* LiInB2C2 (space group P-3m1, trigonal): PET-OMat-S (machine-learned potential) elastic constant C11 517.5 GPa, elastic constant C12 142.0 GPa, elastic constant C13 17.14 GPa, elastic constant C33 168.0 GPa, elastic constant C44 -40.38 GPa
* Ba2HgZnO4 (space group P4/mmm), +2% biaxial strain in the (001) plane: DFT-PBE (remark: without LO-TO splitting) top optical phonon 588 cm⁻¹
* Li5AsO (space group F-43m): DFT-PBEsol volume 15.0 Å³ per atom
* Mg3Zn2O5 (space group R-3m), at 2 GPa: rigid-ion Morse (force field) volume 9.2 Å³ per atom
* LaCuSbCl (space group R3m): PET-MAD-S 1.6 (machine-learned potential) energy of formation -0.78 eV per atom
* HfPtS4 (space group P2/m, monoclinic), +2% uniaxial strain parallel to [100]: HSE06@PBE theoretical smallest direct gap 1.790 eV
* Tl2SnPbI6 (space group P4/mmm, tetragonal), at the lattice parameters of Cs2SnPbI6: DFT-PBEsol mean distance to the nearest neighbour 3.340 Å, mean distance from the Tl site to its 12 nearest neighbours 4.384 Å
* PbSiCSn (space group P3m1): DFT-PBE energy of formation 0.47 eV per atom
* PbZrO3 (PZO) (space group P4mm, tetragonal), biaxial ε∥ = +1.5%, (001) plane: DFT-PBE theoretical band gap 2.21 eV
* κ-carbide Fe3AlC: rev-vdW-DF2 volume 10.4 Å³ per atom
* TiSnSe4 (space group P3m1), +2% biaxial strain in the (0001) plane, other dimensions held: DFT (LDA) energy relative to the unstrained cell 7.522 meV/atom, mean in-plane stress, positive in tension 2.590 GPa
* NaH (space group Fm-3m), -2.4% uniaxial strain along [001]: DFT (LDA) (remark: doubtful) hole mass (harmonic mean over directions) 1.354 m_e
* B1 cadmium sulphide: SevenNet-l3i5+D3(BJ) (machine-learned potential) energy of formation -0.63 eV per atom [experiment: CdS (hexagonal, P63mc): formation enthalpy -161.9 kJ/mol]
* WTa3Se4Te4 (space group P3m1, trigonal): rVV10 volume 25.2 Å³ per atom
* Lu2In3Al3 (space group Pmm2, orthorhombic), at the lattice parameters of Lu2In3Ga3: DFT (LDA) (remark: doubtful) density of states within about 0.2 eV of the Fermi level 0.387 states/eV per atom
* Ge3Si11 (space group R3m, rhombohedral), -0.5% uniaxial strain parallel to [0001]: DFT-PBEsol energy relative to the unstrained cell 0.302 meV/atom, uniaxial stress, positive in tension -0.911 GPa